Crystal & Symmetry & Method & Result \\
\hline
CaF5W & P2_1/c & r2SCAN+U & magnitude of ms(W) with SOC 1.41 μ_B; total spin magnetic moment with spin-orbit coupling 2.96 μB per formula unit \\
TlTcCl4 & P-1 & r2SCAN+rVV10 & magnitude of ms(Tc) with SOC 0.86 μ_B \\
K4NpO12Pu3 & C2/m & r²SCAN & magnitude of ms(Np) with SOC 0.88 μ_B; total spin magnetic moment with spin-orbit coupling 8.53 μB per formula unit \\
CdCl6TlU & P-31c & r2SCAN+U & magnitude of ms(U) with SOC 2.61 μ_B; total spin magnetic moment with spin-orbit coupling 2.90 μB per formula unit \\
Bi2CeLi2Na & P-3m1 & r2SCAN+rVV10 & magnitude of ms(Ce) with SOC 1.08 μ_B \\
HfZrMnCo & P4mm & r²SCAN & magnitude of ms(Zr) with SOC 0.45 μ_B; magnitude of ms(Mn) with SOC 3.41 μ_B; magnitude of ms(Co) with SOC 1.44 μ_B \\
Ta3Nb2Fe2 & I4/mmm & r²SCAN & magnitude of ms(Fe) with SOC 1.76 μ_B \\
CmZnAl3 & I4mm & r²SCAN & absolute local spin moment on curium including SOC 6.78 μ_B \\
L12 Ga3Np & - & r²SCAN & magnitude of ms(Np) with SOC 3.30 μ_B \\
Ir6MnRu5 & Cmmm & r²SCAN & magnitude of ms(Mn) with SOC 3.55 μ_B \\
Cu4O5Pt & P2/m & r2SCAN+U & magnitude of ms(Cu) with SOC 0.58 μ_B; magnitude of ms(O) with SOC 0.08 μ_B \\
CsMnTe3U & Cmcm & r2SCAN+rVV10 & magnitude of ms(Mn) with SOC 4.23 μ_B; magnitude of ms(U) with SOC 2.45 μ_B; total spin magnetic moment with spin-orbit coupling 2.10 μB per formula unit \\
Br8CsK2Os & P2/m & r2SCAN+rVV10 & magnitude of ms(Os) with SOC 1.11 μ_B \\
Ti2V2W3 & R-3m & r²SCAN & magnitude of ms(Ti) with SOC 0.47 μ_B; magnitude of ms(V) with SOC 1.09 μ_B; total spin magnetic moment with spin-orbit coupling 3.34 μB per formula unit \\
MnCoSb & P4/nmm & r²SCAN & magnitude of ms(Mn) with SOC 3.80 μ_B; magnitude of ms(Co) with SOC 1.24 μ_B; total spin magnetic moment with spin-orbit coupling 5.07 μB per formula unit \\
F12Ni3Rb4Tl & Im-3m & r2SCAN+U & magnitude of ms(Tl) with SOC 0.19 μ_B; magnitude of ms(Ni) with SOC 1.69 μ_B \\
Ca2HfMnO6 & P2_1/c & r2SCAN+U & magnitude of ms(Mn) with SOC 2.60 μ_B \\
F5NaOPuRb2 & I4mm & r²SCAN & magnitude of ms(Pu) with SOC 3.13 μ_B; total spin magnetic moment with spin-orbit coupling 3.86 μB per formula unit \\
H7Mg2Pu & P4_12_12 & r²SCAN & magnitude of ms(Pu) with SOC 4.11 μ_B; total spin magnetic moment with spin-orbit coupling 4.87 μB per formula unit \\
Li4GaIrO6 & C2 & r²SCAN & magnitude of ms(Ir) with SOC 0.74 μ_B; magnitude of ms(O) with SOC 0.10 μ_B \\
Sc2HfTiAs4 & P2/m & r²SCAN & magnitude of ms(Ti) with SOC 0.66 μ_B \\
Hf2Se6U & C2/m & r2SCAN+rVV10 & magnitude of ms(U) with SOC 1.82 μ_B; total spin magnetic moment with spin-orbit coupling 1.89 μB per formula unit \\
Ge6Os7Yb4 & Im-3m & r²SCAN & magnitude of ms(Yb) with SOC 0.34 μ_B \\
FeHf6Te2 & P-62m & r²SCAN & magnitude of ms(Fe) with SOC 1.25 μ_B; total spin magnetic moment with spin-orbit coupling 0.73 μB per formula unit \\